Simulation summary

Compound & Space group & Theory & Bulk modulus [GPa] \\
\hline
Al₂SeS & R3m, #160 & LDA & 34 \\